First-principles data

Task: estimate the vdW-DF result for the (0001) surface of Ti2Pd2Sn (R-3m) (9.5 Å film) (remark: doubtful).
Answer: work function φ 3.26 eV

Experimentally, Ag (fcc, Fm-3m) has a work function of 4.3 eV.
Task: estimate the r2SCAN result for the (311) facet of Ag (film thickness 4.9 Å).
Answer: work function φ 4.17 eV